According to PET-OMat-S (machine-learned potential), V<sub>2</sub>HfN (space group No. 129) has an elastic constant C44 of 52.97 GPa, a Poisson's ratio (Hill average) of 0.321, a longitudinal speed of sound in a polycrystal of 5.714 km/s, a transverse speed of sound in a polycrystal of 2.931 km/s and an elastic Debye temperature of 416.9 K.
According to HSE06, InCu<sub>2</sub>Mg<sub>3</sub> (space group No. 123) (biaxially strained by -0.75% in the (001) plane) (remark: doubtful: this method may have relaxed the cell to another structure than the given one) has a lowest optical phonon at the zone centre (negative if imaginary) of 66.41 cm⁻¹.
At the HSE06 level, BaHfSe3 (space group P-1) shows a lowest optical phonon at the zone centre (negative if imaginary) of 32.21 cm⁻¹.
According to PET-OMat-S (machine-learned potential), the barium titanium nitride BaTiN2 (space group P4/nmm) has a formation energy of -1.3 eV/atom.